orthorhombic Sc$_{4}$Te$_{2}$VZr$_{2}$ (Amm2) was studied in r²SCAN, where its average volume per atom equals 22.5 A^3/atom.
Within GGA-PBEsol, cubic MgSe$_{4}$Sr$_{3}$ (Pm$\bar{3}$m) is found to have an average volume per atom of 27.9 A^3/atom.
CsCl-type BrCs (Pm$\bar{3}$m) was studied in TPSS, where its average volume per atom equals 42.1 A^3/atom.
Within SevenNet-l3i5 (machine-learned potential), tetragonal Ba$_{2}$S$_{3}$ (I4$_{1}$md) is found to have an average volume per atom of 29.9 A^3/atom.
Within PET-OMAD-S (machine-learned potential), orthorhombic Ge$_{2}$PbSi (Pmn2$_{1}$) is found to have an average volume per atom of 25.8 A^3/atom.
cubic Cl$_{4}$K$_{3}$Tl (Pm$\bar{3}$m) was studied in GGA-PBEsol, where its average volume per atom equals 30.4 A^3/atom.
Within r²SCAN, HfSnS4 (Imma) is found to have an average volume per atom of 23.5 A^3/atom.
rhombohedral GaIn$_{2}$O$_{6}$Sc (R3) was studied in LDA, where its average volume per atom equals 11.4 A^3/atom.